monoclinic Ca4 Cl1 F7 (Pm) / r²SCAN / average nearest-neighbor distance around F (CN = 3): 2.324 Å / average nearest-neighbor distance around Cl (CN = 3): 2.771 Å